Calculated properties

Formula  Symmetry  Method  Remark  Result  lab value
cubic SrF2  Fm-3m  r2SCAN0  -  NAC-corrected ω_max at Γ 397 cm^-1; LO(Γ) frequency 397 cm^-1  zone-centre LO phonon 374 cm⁻¹ (infrared absorption)
calcite-type ferric borate  -  PBE+D3  D3 may have made this false  NAC-corrected ω_max at Γ 1256 cm^-1  -
zinc(II) oxide  -  GGA-PBE  -  NAC-corrected ω_max at Γ 519 cm^-1  zone-centre LO phonon 590 cm⁻¹ (wurtzite, single crystal, 298 K, E1, Raman scattering)
zircon-type lutetium orthovanadate  -  GGA-PBE  -  NAC-corrected ω_max at Γ 930 cm^-1  -
KLuW  C2/c  GGA-PBE  -  NAC-corrected ω_max at Γ 907 cm^-1  -
perovskite KCuF3  I4/mcm  HSEsol  -  NAC-corrected ω_max at Γ 570 cm^-1  -
spinel zinc gallate  Fd3̄m  r2SCAN+rVV10  -  NAC-corrected ω_max at Γ 716 cm^-1  -
B1 rubidium chloride  -  BLYP  -  NAC-corrected ω_max at Γ 155 cm^-1; LO(Γ) frequency 155 cm^-1  zone-centre LO phonon 171 cm⁻¹
CoTiO3  R-3  B3LYP  -  NAC-corrected ω_max at Γ 756 cm^-1  -
layered lithium cobaltate  -  PBE+U  -  NAC-corrected ω_max at Γ 664 cm^-1  -
rock-salt silver monofluoride  Fm3̄m  GGA-PBEsol  the same as without the splitting, since it is a metal in PBEsol  NAC-corrected ω_max at Γ 189 cm^-1  zone-centre LO phonon 9.6 THz (NaCl structure)
cubic boron nitride  -  RPBE  -  NAC-corrected ω_max at Γ 1249 cm^-1; LO(Γ) frequency 1249 cm^-1  zone-centre LO phonon 1310 cm⁻¹ (cubic)
rock-salt ytterbium monosulfide  -  B3LYP  -  NAC-corrected ω_max at Γ 260 cm^-1; LO(Γ) frequency 260 cm^-1  zone-centre LO phonon 272 cm⁻¹ (IR)
Mn3O4  I41/amd  r2SCAN+rVV10  with HSE06's ε∞  NAC-corrected ω_max at Γ 711 cm^-1  -
fluorite-type SrCl2  Fm-3m  r2SCANh  -  NAC-corrected ω_max at Γ 228 cm^-1; LO(Γ) frequency 228 cm^-1  zone-centre LO phonon 243 cm⁻¹ (fluorite)
rock-salt barium monoxide  Fm3̄m  GGA-PBE  -  NAC-corrected ω_max at Γ 383 cm^-1; LO(Γ) frequency 383 cm^-1  zone-centre LO phonon 425 cm⁻¹ (cubic)
CGeV₂ MAX phase  -  r2SCAN+rVV10  the same as without the splitting, since it is a metal in r²SCAN+rVV10  NAC-corrected ω_max at Γ 671 cm^-1  -
Ru₂Si₂U  I4/mmm  rVV10  the same as without the splitting, since it is a metal in rVV10  NAC-corrected ω_max at Γ 425 cm^-1  -
α-Sn  Fd-3m  r²SCAN  the same as without the splitting, since it has no polar mode  NAC-corrected ω_max at Γ 188 cm^-1  zone-centre LO phonon 6 THz (α, 90 K, inelastic neutron scattering)
alpha-cesium chloride  Pm3̄m  r2SCAN+rVV10  -  NAC-corrected ω_max at Γ 165 cm^-1; LO(Γ) frequency 165 cm^-1  zone-centre LO phonon 168 cm⁻¹
orthorhombic antimony(III) selenide  Pnma  DFT-LDA  -  NAC-corrected ω_max at Γ 214 cm^-1  -
hexagonal cupric sulfide  -  optB86b-vdW  the same as without the splitting, since it is a metal in optB86b-vdW  NAC-corrected ω_max at Γ 431 cm^-1  -
rock-salt calcium sulphide  Fm3̄m  r2SCAN+D3  -  NAC-corrected ω_max at Γ 357 cm^-1; LO(Γ) frequency 357 cm^-1  zone-centre LO phonon 342 cm⁻¹
chalcopyrite-type ZGP  -  r2SCAN0  -  NAC-corrected ω_max at Γ 424 cm^-1  -
tetragonal barium molybdate  -  RPBE  -  NAC-corrected ω_max at Γ 867 cm^-1  -
wurtzite CdS  P63mc  PBE+D3  -  NAC-corrected ω_max at Γ 294 cm^-1  zone-centre LO phonon 300 cm⁻¹ (infrared reflectivity)
double perovskite cesium sodium iron chloride  -  HSEsol  -  NAC-corrected ω_max at Γ 307 cm^-1  -
AlC₃Ta₄ MAX phase  -  r2SCAN+D3  the same as without the splitting, since it is a metal in r²SCAN+D3  NAC-corrected ω_max at Γ 724 cm^-1  -
S₃SnZr  Pnma  HSEsol  -  NAC-corrected ω_max at Γ 350 cm^-1  -
zinc-blende cuprous chloride  -  revPBE+D3  -  NAC-corrected ω_max at Γ 203 cm^-1; LO(Γ) frequency 203 cm^-1  zone-centre LO phonon 202 cm⁻¹ (γ)
C12A7  I4̄  r2SCANh  -  NAC-corrected ω_max at Γ 945 cm^-1  -
rutile-type zinc difluoride  -  r2SCAN+D4  -  NAC-corrected ω_max at Γ 526 cm^-1  -